First-principles data

At the TASK level, defect complex of Sn_Zn and H near the interface of amorphous Al2O3 on amorphous InGaZn4O7 (6.8 angstroms inside the InGaZn4O7 (amorphous) from interface 1) (remark: one site in one model; a metastable level in HSE06; the glass itself may hold the carrier; the same calculation in HSE06 missed its lab check) shows an E_t − E_v (+2/+1), a-InGaZn4O7 of 0.96 eV.

According to HSE06 hybrid DFT, a-HfO2/a-InGaZn4O7 interface with a nearby oxygen vacancy (site in the amorphous InGaZn4O7 film, 6.6 Å off interface 2, bonds to 1 gallium, 1 indium and 2 zinc) (remark: one site in one model; a metastable level; the glass itself may hold the carrier; this method missed its lab check) has an E_t − E_v (+1/0), a-InGaZn4O7 of 1.97 eV, a conduction band minimum of amorphous InGaZn4O7 minus the (+1/0) charge transition level of 0.50 eV, an E_t − E_v (+1/0), a-HfO2 of 2.01 eV and a conduction band minimum of amorphous HfO2 minus the (+1/0) charge transition level of 3.54 eV.